Calculated properties

## In2S3 in #1, antimony substitutional on sulfur (site 2 of 3), site fraction 1/21
r2SCAN+D3(BJ) results
net μ_spin per cell: 1 μB
maximum local spin moment: 0.244 μB

## CuSiO3 in #11, tin substitutional on copper, site fraction 1/6
r2SCAN+rVV10 results
remark: not the ground state
net μ_spin per cell: 3 μB
maximum local spin moment: 0.520 μB

## In3NP2 in #119, iron substitutional on indium (next to 2 N and 2 P), site fraction 1/15
LDA results
remark: doubtful: the moment doesn't fit the electron count, so bands are partly filled on this k-mesh
net μ_spin per cell: 4.899 μB
maximum local spin moment: 3.632 μB

## Al3NiCoIr in #156, silver substitutional on nickel, site fraction 1/6
PBEsol results
remark: doubtful
net μ_spin per cell: 0.003 μB

## LaHfNO2 in I212121, neutral Hf vacancy, 30-atom cell
PBEsol results
remark: doubtful: the cell isn't fully relaxed
net μ_spin per cell: 4 μB
maximum local spin moment: 0.943 μB

## Cr3Sr2As2O2 in #5, tellurium substitutional on arsenic, site fraction 1/8
HSE12 results
net μ_spin per cell: 12.51 μB
maximum local spin moment: 3.643 μB

## Cd5B3O9F in #8, neutral missing boron atom (site 2 of 2), 36-atom host supercell
r2SCAN results
net μ_spin per cell: 1 μB
maximum local spin moment: 0.403 μB

## ilmenite SnZnO3, scandium substitutional on tin, 12.5% Sc doping
LDA results
net μ_spin per cell: 0.997 μB
maximum local spin moment: 0.105 μB